Computed values

At the DFT-HSE06 level, ordered Pb2MgGeSe0.5S3.5 [Fmm2] (remark: doubtful: the cell and its end members may not have kept one structure) shows a formation energy referenced to the Pmm2 phases of Pb2MgGeS4 and Pb2MgGeSe4 of 3.327 meV per atom.

According to DFT-HSE06, Pb2MgGeSe2S2 [C2] (remark: doubtful: the cell and its end members may not have kept one structure) has a formation energy referenced to the Pmm2 phases of Pb2MgGeS4 and Pb2MgGeSe4 of 5.524 meV per atom.